DFT results

Q: What does r²SCAN+rVV10 give for 3-hexyne adsorbed on bare W(110) (1.13 nm² cell)?
A: The shortest distance from the molecule's C to the surface's W is 2.14 angstrom, the maximum C-C bond elongation in the molecule upon adsorption is 18 % and the q_Bader of the adsorbed molecule is -1.23 e.

Q: What does r2SCAN give for an In atom (bonded to 5 O; 2.76 Å from the defect) at interstitial H (charge -1; as a hydroxyl; nearest metals Zn at 2.3 Å, Ga at 2.3 Å, In at 2.6 Å, In at 2.8 Å and In at 2.8 Å) in underdense amorphous InGaZnO4 of density 4.75 g/cm³ (remark: not checked against measurements; a learned potential made the glass; it may ionize in a larger cell; metals trap two of the electrons, and in HSE06 such forms are almost never as stable as charge +1; includes a lasting rearrangement of the glass; without the cell's charged background, about 0.2 eV higher per unit of positive charge; with the core hole its sign may differ)?
A: The initial-state chemical shift of the In 1s binding energy from its mean in the defect-free film is 0.31 eV and the initial-state indium 1s core-electron binding energy minus that of the same atom without the defect is -0.04 eV.

Q: What does HSE06+rVV10 on r²SCAN+rVV10 geometries give for one Re atom on free-standing graphene with a four-atom vacancy (one C plus its three nearest neighbours removed) whose 6 rim atoms each carry one H (remark: the same calculation in r2SCAN+rVV10 missed its lab check)?
A: The ΔETS for passing through the sheet (ref. adatom on pristine sheet) is -1.01 eV.

Task: estimate the HSE06 ΔSCF on r²SCAN+rVV10 geometries result for an O atom (bonded to 2 Si of the surface) of reacted N2O (split into N2 (with no bond to the surface) and O (on Si)) on 2×1-reconstructed Si(100) slab with both atoms of every dimer singly Cl-terminated (adsorbate coverage of 0.85 per nm²) (remark: not checked against measurements; other products may be lower).
Answer: O 1s XPS chemical shift referenced to the O atom bonded to N in the free N2O molecule -4.65 eV

Q: What does HSE06 ΔSCF give for a Si atom (bonded to 2 O at 1.61 to 1.65 Å and 2 C at 1.89 to 2.10 Å; 1.4 Å from the defect's centre; 0.5 Å into the amorphous SiO2 from the interface) at an O vacancy (charge 0; 0.6 Å into the amorphous SiO2 from the interface) in a stack of SiO2/4H-SiC(11-20) (remark: atoms' shifts narrowly missed their lab check; one small model of the interface; the frozen core made Si's shifts 12% too large in test molecules)?
A: The defect-induced shift in the Si 2p binding energy of the same atom is 0.13 eV.

Task: estimate the ωB97M-V without VV10//ωB97X-D3(BJ) result for gaseous CoCp2 (name: bis(cyclopentadienyl)cobalt) (remark: not checked against measurements; a ground state's spin is unsure).
Answer: mean static electronic polarizability volume α′ 18.7 Å3

Task: estimate the PBEsol on HSE06 geometries result for an oxygen divacancy (v(O)–v(O)) in alpha-quartz silicon dioxide [P3221] (charge -1, spin 1/2, about C2 symmetry, nucleus: O with 2 Si at 1.62 Å, 6.03 Å from the atom with the most spin, mean of 2 alike).
Answer: isotropic ¹⁷O hyperfine constant A_iso -6.84 MHz, uniaxial hyperfine constant b of the oxygen-17 nucleus (A∥ = a + 2b) -0.15 MHz, eQV_zz/h at the ¹⁷O nucleus -5.29 MHz and atomic spin population (Voronoi partitioning) 0.002 electrons

Q: What does r²SCAN+rVV10 give for the reaction La(PMe3)2* + 3 Cl* → La vacancy + LaCl3(PMe3)2(g) at a top La atom (originally bonded to 8 Cl) on LaCl3(10-10) (1.96 nm² cell) (remark: not checked against measurements; a state may be metastable)?
A: The etch product desorption energy is 3.82 eV.

Q: What does transition-state theory on r²SCAN+rVV10 give for bis(ethylcyclopentadienyl)ruthenium adsorbed on a full inhibitor layer of 3-hexyne (bound by hexyne + H* → C6H11*; 2.5 per nm²), less one molecule per cell, on amorphous HfO2 film surface with an areal OH density of 6.7/nm² (at a gas pressure of 10 Pa, in a 1.19 nm² simulation cell) (remark: not checked against measurements; crowded by its periodic images; one patch of a glass that a learned potential made; with estimated vibrations)?
A: The log₁₀ of the equilibrium fractional surface coverage of the undissociated molecule at 250 °C, reactions excluded is -5.7.

Q: What does HSE06-D3(BJ)//r²SCAN+rVV10 with a ωB97M-V cluster correction give for the etch step (*N)3Si(NH2) + HF(g) + HF(g) → (*N)2SiF(NH2) + *NH + HF(g) (HF breaking the Si-N back bond, with a second HF as the proton's relay) on β-Si3N4(10-10) with 4.5 × 10¹⁴ NH2/cm² and 4.5 × 10¹⁴ NH/cm² (supercell cross-section 1.32 nm²) (remark: r2SCAN+rVV10 missed its lab check on barriers; a higher saddle may lie on the way; a lower path may exist; the saddle covers only a later part of the step; the saddle covers only part of the step)?
A: The reverse barrier height measured from the adsorbed product state is 1.55 eV.

Task: estimate the B3LYP-D4/C-PCM result for Ge-Sn bond breaking by OH⁻(aq) in GeSn modeled as a GeH2(OH)-SnH3 cluster (3 extra explicit H2O, [etchant] = 1 M, direct route, no adduct) (remark: this method missed its lab check).
Answer: ΔG(lower → upper point) at T = 25 °C using the barrier-determining pair from ωB97M-V 82.7 kJ mol⁻¹

Task: estimate the r²SCAN+rVV10 result for H2O2 adsorbed on 4H-SiC(0001), with one H on each top Si atom (coverage 1.02 per nm², intact) (remark: at best metastable, as a reacted form is lower in r2SCAN+rVV10).
Answer: closest-contact distance between adsorbate H and surface H atoms not bonded to each other 2.02 angstrom, largest O-H bond length change, adsorbed minus free molecule 0.004 angstrom and largest change in oxygen-oxygen bond length on adsorption -0.001 angstrom

Q: What does ωB97M-V//ωB97X-D3(BJ) give for the gas-phase dissociation GaHBr2⁺ → GaBr2 + H⁺ (remark: not checked against measurements)?
A: The E_diss at 0 K is 6.49 eV.

Q: What does ωB97M-V/SMD//B3LYP-D4 give for the transition state in the aqueous cleavage of the Ge-H bond of GeH2(GeH3)-H (a cluster model of germanium) by HF2⁻ (3 further explicit waters, etchant at 1 mol/L, direct path with no adduct; at this point: Ge-F forms, Ge-H breaks and H transfer)?
A: The Wiberg bond order between the central Ge and the leaving H is 0.33, the intrinsic atomic orbital (IAO) charge on the Ge center is 0.58 e, the IAO partial charge of the leaving hydrogen atom is -0.25 e and the Wiberg bond index of the forming Ge–F bond is 0.37.

Q: What does ωB97M-V/SMD//B3LYP-D4 give for the aqueous cleavage of the Si-O bond of SiF3-OSi(OH)2F (a cluster model of SiO2) by water (helped by H3PO4) (3 further explicit waters, etchant at 1 mol/L, associative path) (remark: this method missed its lab check)?
A: The relative electronic energy of the pre-reactive complex (separated reactants set to zero) is -60.4 kJ mol⁻¹, the first-intermediate (adduct) electronic energy relative to the free reactants is -62.5 kJ mol⁻¹, the electronic energy of the second saddle point (H transfer) relative to the separated-reactant asymptote is -43.6 kJ mol⁻¹, the INT2 (adduct) electronic energy relative to infinitely separated reactants is -62.9 kJ mol⁻¹, the electronic energy of TS3 (Si–O bond cleavage and H transfer) relative to separated reactants is -37.5 kJ mol⁻¹ and the electronic energy change from the isolated reactants to the product complex is -42.8 kJ mol⁻¹.

Q: What does r²SCAN-D4//ωB97X-D3(BJ) give for the gas-phase dissociation AuMe(PH3) → AuMe + PH3 (remark: not checked against measurements)?
A: The bond strength (BDE, 0 K) is 1.52 eV.

Task: estimate the a mean-field microkinetic model on rev-vdW-DF2 (worse than guessing on published processes) result for three-reactant thermal ALD of molybdenum on the Mo(110) facet, with a MoO2Cl2 dose, then an O2 dose, then a H2 dose (doses: 10 Pa for 2 s then 100 Pa for 10 s then 100 Pa for 10 s, with 5 s purges) (remark: this model missed its lab check; saturation is unsure, as dense layers rebuild the surface; no growth of Mo, with solid MoO2 favoured; that may be false, as this functional puts deposition too far uphill).
Answer: net Mo loading per cycle at T = 100 °C 0.00 atoms/nm², net Mo loading per cycle at T = 200 °C 0.00 atoms/nm², net Mo loading per cycle at T = 300 °C 0.00 atoms/nm² and net Mo loading per cycle at T = 400 °C 0.00 atoms/nm²

Q: What does r²SCAN + T-matrix and Boltzmann transport give for a Br substitutional on As in zinc-blende gallium(III) arsenide [F-43m] (charge state +2, free-carrier scattering neglected) (remark: this method missed its lab check on dopants that give free carriers; the defect's scattering is probably a little low)?
A: The kL (300 K, defect conc. 1e17 cm⁻³) is 42.5 W/(m K), the phonon heat conductivity for 1 × 10¹⁸ defects per cubic centimetre at 300 K is 42.1 W/(m K), the lattice thermal conductivity κl (300 K, 1e19 defects/cm³) is 38.5 W/(m K), the phonon thermal conductivity at 300 K and a defect density of 1 × 10²⁰ cm⁻³ is 24.5 W/(m K) and the phononic thermal conductivity at 300 K with 1 × 10²¹ defects per cubic centimetre is 9.76 W/(m K).

Q: What does r²SCAN + Boltzmann transport with a constant mean free path give for costibite (cobalt antimony sulfide) (relaxed using the r2SCAN functional, a the shortest axis and c the longest) (remark: this method missed its lab check; its Fermi surface is small, so slight doping could change this greatly; it has a gap, or nearly one, in some functional, so may be no metal; a component's sign depends on the scattering that is assumed; the bands' parts of the mean Hall coefficient nearly cancel, so unequal scattering could change even its sign)?
A: The ordinary Hall coefficient R0 at 295 K in a weak field parallel to a (negative for electron-like carriers) is -95.8 ×10⁻¹⁰ m³/C, the ordinary low-field Hall coefficient RH for B ∥ b at 295 K (negative for electrons) is 164 ×10⁻¹⁰ m³/C, the ordinary Hall resistivity per unit field ρH/B at 295 K for weak B along c (negative for electron-like conduction) is 140 ×10⁻¹⁰ m³/C and the ordinary RH at 295 K (low-field limit, directional average, negative if electron-like) is 69.4 ×10⁻¹⁰ m³/C.

Q: What does PBE0-D3(BJ)//ωB97X-D3(BJ) give for the removal of one iodine atom from an isolated FeI(CO) molecule to leave Fe(CO) (remark: not checked against measurements; a ground state's spin is unsure)?
A: The bond strength (BDE, 0 K) is 3.68 eV.

Q: What does r2SCAN give for a Zn atom (neighbours O at 1.85 and 2.04 Å; nearest metal Ga at 2.76 Å; 2.39 Å from the defect) with the most spin in its sphere at an O vacancy holding one H (charge 0; as H on metal; the missing O was bonded to 2 Ga and 1 Zn; nearest metals Ga at 1.8 Å, Ga at 2.0 Å, Zn at 2.4 Å, Ga at 3.6 Å and Ga at 3.7 Å) in amorphous Ga-Zn oxide (Ga:Zn = 1:1) (remark: a learned potential made the glass; this form is never the stable one in HSE06)?
A: The s-channel spin population in the atom's projector augmented-wave sphere is 0.148 electrons, the p-orbital spin population in the atom's PAW sphere is 0.077 electrons and the l = 2 spin population in the atom's PAW augmentation sphere is -0.005 electrons.

Q: What does scalar-relativistic LDA give for an isolated system of one neutral silicon atom and one neutral mercury atom (ΔE = E_pair − ΣE_atom, lowest electronic state identified) (remark: not checked against measurements)?
A: The potential energy of interaction with the atoms 1.2 Å apart is 52.71 eV, the potential energy of interaction with the atoms 1.3 Å apart is 33.83 eV, the potential energy of interaction with the atoms 1.4 Å apart is 21.64 eV, the potential energy of interaction with the atoms 1.5 Å apart is 13.63 eV, the potential energy of interaction with the atoms 1.6 Å apart is 8.311 eV and the potential energy of interaction with the atoms 1.8 Å apart is 2.451 eV.

Task: estimate the r2SCAN result for a Zn substitutional on Y in bixbyite yttria (most favourable atomic arrangement for each defect charge) (remark: not checked against measurements).
Answer: ΔV_rel (q = -1, EF = EV) -5.8 Å3, defect relaxation volume in charge state -1 at EF = E_CBM -10.1 Å3, slope of defect formation energy vs. (001) biaxial tensile strain, charge state -1, Fermi level at VBM 53 meV/%, strain derivative of the defect formation energy for uniaxial stress along [110] (tensile strain positive), charge state -1, EF at the VBM, minimum over defect orientations 5 meV/% and maximum strain derivative of the defect formation energy over orientations, uniaxial tension along [110], charge state -1, Fermi level at the VBM 37 meV/%

Task: estimate the LAK on r²SCAN geometries result for an O vacancy holding one H (charge 0; as H on metal; the missing O was bonded to 3 In and 1 Zn; nearest metals Zn at 1.9 Å, In at 2.2 Å, In at 2.8 Å, In at 3.4 Å and Zn at 3.8 Å) in amorphous In-Ga-Zn oxide (In:Ga:Zn = 1:1:2) (remark: not checked against measurements; a learned potential made the glass; this form is never the stable one in HSE06).
Answer: RMS field spread σB of the whole In, Ga and H EPR hyperfine pattern about its center of gravity 419.1 mT, RMS field spread σB of the whole In, Ga and H EPR hyperfine pattern about its center of gravity (largest single-nucleus contribution excluded) 19.6 mT and normalized participation ratio of the spin density (~160-atom cell) 0.040